Computed values

With r²SCAN+U, we obtain for Ca2MnWO6 (space group P21/c) a magnetization M of 0.00 μ_B/atom.

Calculations on trigonal MnHfSb₂ (space group P3̄m1) with r²SCAN+rVV10 yield a theoretical band gap of 0.00 eV.

With r²SCAN+D4, we obtain for trigonal Bi₂O₂Se (space group P3̄m1) a mass per unit volume of 9.14 g/cc and a decomposition energy ΔEd (compound minus competing phases) of 77 meV atom⁻¹.

With r2SCAN, we obtain for Ba2Cd(BO3)2 (space group C2/m) a mass per unit volume of 5.58 g/cc, a decomposition energy ΔEd (compound minus competing phases) of -33 meV atom⁻¹ and a cohesive energy Ec of 5.84 eV per atom.

Calculations on tetragonal Ni₂EuAs₂ (space group I4/mmm) with r2SCAN yield an average volume per atom of 16.9 A^3/atom.

With r2SCAN, we obtain for monoclinic Rh₂FeSe₄ (space group C2/m) an average volume per atom of 19.1 A^3/atom.

Calculations on rhombohedral InAu₄AgY₂ (space group R3̄m) with r2SCAN yield an average volume per atom of 20.6 A^3/atom.

With r2SCAN, we obtain for Li2MgSiO4 (space group Pc) a magnetization M of 0.00 μ_B/atom.

Calculations on Heusler InAu₂Tm (space group Fm3̄m) with PBE yield an E_form of -0.71 eV per atom.

With PBE, we obtain for tetragonal U₃N₂Te₂ (space group I4/mmm) a magnetization M of 1.13 μ_B/atom.

With PBE, we obtain for NaGaTe2 (space group I4/mcm) an average volume per atom of 29.6 A^3/atom.

With r²SCAN+rVV10, we obtain for orthorhombic RhBiBa₂N₂ (space group Cmmm) (spin-paired calculation) a shear modulus μ of 26.6 GPa and an elastic modulus of 68.7 GPa.

Calculations on tetragonal Sn₂PbBrF₅ (space group P4mm) with r²SCAN+rVV10 yield an average volume per atom of 17.3 A^3/atom.

With r2SCAN, we obtain for tetragonal ZnLuSi (space group I4₁md) an E_form of -0.60 eV per atom.

Calculations on HgHfO3 (space group R-3c) with HSE06 yield a theoretical direct band gap of 2.84 eV.

Calculations on cubic CaRbH₃ (space group Pm3̄m) with PBE yield a mass per unit volume of 2.28 g/cc, a decomposition energy ΔEd (compound minus competing phases) of 18 meV atom⁻¹ and a cohesive energy Ec of 2.28 eV per atom.